r²SCAN gives Pt on Si's site near the interface of SiO2 on Si(001) (3.6 Å into the Si from interface 1) (remark: one site in one model; shallow levels aren't counted) a stable charge with the Fermi level at the VBM of Si of 0.00 e and a stable charge with the Fermi level at the CBM of Si of -1 e.
TASK gives near-interface N vacancy in Si$_{3}$N$_{4}$/Si(001) (0.5 Å from interface 2 into the Si, bonded to 3 Si atoms) (remark: one site in one model; shallow levels aren't counted; the carrier is trapped on other atoms nearby; its rebonding leaves an atom further out short of a bond) a stable charge with the Fermi level at the VBM of Si of 0.00 e.
HSE gives interstitial H near the interfaces of HfO$_{2}$ over SiO$_{2}$ on Si(110) (d = 0.6 Å into Si from interface 1, upper SiO$_{2}$/Si(110) face, 1-fold Si coordination for q = +1, 1-fold for q = -1) (remark: one site in one model; shallow levels aren't counted; its depth differs with its charge) a stable charge with the Fermi level at the VBM of Si of 1 e and a stable charge with the Fermi level at the CBM of Si of -1 e.